Calculated properties

The reaction Ga-O + H2S → Ga-SH + H-O of one molecule with one Ga-O bond in a-Ga₂O₃ (reactant complex, one representative bond of original length 2.01 Å between the attacked Ga (bound to 6 O) and the leaving O (bound to 3 Ga, at 107° and 131° to the bond)) was studied in r2SCAN+rVV10 (remark: a learned potential made the glass; other bonds change too), where its partial charge of the attacked gallium from Bader analysis equals 1.94 e, its net atomic charge of the leaving O from Bader analysis equals -1.27 e, its partial charge (Bader) on the molecule's S equals -0.05 e and its Bader charge of the transferred hydrogen equals -0.01 e.
Within B3LYP-D4/C-PCM with no outer waters, [TaO(C₆H₅O₃)(OH)₃]- (solvent: water) (distorted octahedral, singlet, ligand bound by 1 carbonyl O and 1 phenolic O; ligand, in any protonation state: maltolate) is found to have an O–H bond length for the most positively charged H of 0.968 Å, a vibrational zero-point energy of 374.3 kJ mol⁻¹ and a CN of Ta of 6.
Within HSE06, a Pd interstitial (Pdᵢ) in rhombohedral YOF (remark: a further charge may be stable; a lower state may be missing; this method missed its lab check) is found to have a lowest stable charge state q of -2 e.
Within HSE06 on r2SCAN+rVV10 geometries, (Ga, La)-codoped AlN in the rocksalt structure (4.17% and 4.17% of cation sites, respectively) (fully relaxed, single Al₄₄Ga₂La₂N₄₈ SQS) (remark: this method missed its lab check) is found to have a calculated bandgap (counting any defect levels) of 4.94 eV.
Within r2SCAN ΔSCF on r2SCAN+rVV10 geometries, a Zr atom (bonded to 4 Cl, and to 2 O of the surface) of intact adsorbed ZrCl4 on clean monoclinic HfO₂(001) surface (coverage 0.95 × 10¹⁴ cm⁻²) (remark: not checked against measurements; the surface is metastable, as it has a lower form; partly dissociated, with a bond stretched by over 18%; a bond of the surface opens; less sure for a transition metal in a compound) is found to have a Zr 3d5/2 XPS peak shift in binding energy, referenced to Zr with 4 bonded Cl neighbours in ZrCl₄ vapour of -1.75 eV, a Zr 3d5/2 BE shift, initial-state part (reference: Zr bonded to 4 Cl in gas-phase ZrCl₄) of -0.54 eV and a final-state relaxation contribution to the Zr 3d5/2 chemical shift from zirconium bonded to 4 chlorine atoms in the free ZrCl₄ molecule of -1.21 eV.
A surface O atom (bonded to H and 2 Zr; accepting an H bond from O, donating an H bond to O; 0.2 Å below the adsorbate-free surface's top heavy atom) beside reacted acetylacetone (enol) (split into C5H7O2 (on Zr) and H (on O)) on hydroxylated (001) surface of monoclinic ZrO₂ with 7.5 bridging OH groups per nm² (coverage 0.93 × 10¹⁴ cm⁻²) was studied in r2SCAN ΔSCF on r2SCAN+rVV10 geometries (remark: its lab check passed, but had no case like this; other products may be lower), where its O 1s BE (vs. E_vac of the adsorbate-free surface, one-point calibration to experiment) equals 536.03 eV, its O 1s chemical shift referenced to the substrate's own O 1s line equals 1.01 eV, its O 1s initial-state shift vs. the substrate line equals 0.22 eV and its core-hole screening contribution to the O 1s BE shift relative to the substrate signal equals 0.79 eV.
Within r2SCAN, an extra Y atom in amorphous Ta3N5 (Fermi level at mid-gap) (remark: not checked against measurements; a learned potential made the glass) is found to have a ground-state charge state of 3 e.
the reaction Ru(Me-amd)2(CO)2* → Ru(Me-amd)2(CO)* + CO* on Ru(10-15) precovered with 11.8 H per nm² (1.69 nm² cell, Me-amd: N,N'-dimethylacetamidinate) was studied in r2SCAN+rVV10//rev-vdW-DF2 (remark: the same calculation in rev-vdW-DF2 missed its lab check on clean surfaces' barriers; DFT didn't follow the whole path), where its coverage-induced shift of the transition-state energy from its clean-surface value, both relative to the gas phase equals 1.37 eV.